Formula & System & Method & Remark & Closest phosphorus–arsenic distance, charge state +1 [Å] \\
\hline
zinc-blende aluminum arsenide & interstitial P & DD-RSH-CAM & the guest may have taken a host atom's site & 2.30 \\